Calculated properties

Within r²SCAN, Si substituting for B (site 1 of 2) in GaB2As3 (space group P3m1) (1 in 8) is found to have an energy of substitution of 0.91 eV.

Within vdW-DF-cx, oxygen replacing carbon in CNTi2 (space group #166) (site fraction 1/7) (remark: doubtful: it includes the strain energy of another functional's geometry) is found to have an energy of substitution of -4.04 eV.

Aluminum replacing silicon in ordered Ge0.75Si0.25 (space group #156) (site fraction 1/9) was studied in PBEsol, where its energy of substitution equals 0.23 eV.

Within PBE, F substituting for O (next to 1 Cd, 1 Ga and 2 In) in CdInGaO4 (space group Imma) (1 in 16) is found to have an energy of substitution of -0.42 eV.

Manganese replacing iron in pyrite FeS2 (site fraction 1/8) was studied in MACE-MPA-0 (machine-learned potential), where its energy of substitution equals -0.11 eV.

Within MACE-MPA-0 (machine-learned potential), gallium replacing boron in hexagonal B2Hf (site fraction 1/16) is found to have an energy of substitution of 3.44 eV.

Within PET-MAD-S 1.6 (machine-learned potential), Cl substituting for S (next to 2 Mo and 1 Re) in MoReS2Te2 (space group Imm2) (1 in 8) is found to have an energy of substitution of 0.49 eV.

Within PBE+D3(BJ), gallium replacing zinc in zincblende OZn (site fraction 1/16) (remark: doubtful: it includes the strain energy of another functional's geometry) is found to have an energy of substitution of -0.25 eV.

Iron replacing cobalt (site 1 of 3) in Al6Co5Ru (space group #123) (site fraction 1/10) was studied in PBE, where its energy of substitution equals 0.48 eV.

Within PBE, gold replacing bismuth in BiMg (space group #187) (1-in-18 doping, with +1% equibiaxial strain parallel to (0001)) (remark: doubtful: it includes the strain energy of another functional's geometry) is found to have an energy of substitution of -0.68 eV.

Zr substituting for W in D019 WCo3 (space group P63/mmc) (1 in 6) was studied in PBE, where its energy of substitution equals -0.44 eV.

Within PBE, tungsten replacing niobium in D019 Co3Nb (site fraction 1/6) is found to have an energy of substitution of 0.28 eV.